Task: estimate the r2SCAN+rVV10 result for one Kr atom in amorphous SiO2 of low density (at one cell's bottleneck, in a ring of 10 Si and 10 O atoms, centred 2.87 Å from the nearest atom of the undisturbed glass, closest contact Kr to O 3.01 Å) (remark: not checked against measurements; the glass is a bond-switching model).
Answer: barrier to permeation (highest point of the easiest path through the glass, relative to the free gas) 0.02 eV, barrier to diffusion (highest point of the easiest path through the glass, relative to the lowest site) 0.30 eV and zero-point correction to the barrier to permeation 0.01 eV